DFT results

Within SCAN+rVV10, CuC4N6 (space group #136) (keeping the MnC4N6 lattice) is found to have a magnetic moment of 0.09 μB/atom.

Within r²SCAN+D3(BJ), MgZn2O3 (space group P3m1) (+1.2% uniaxial strain along [11-20]) is found to have a mean atomic volume of 11.7 Å³ per atom.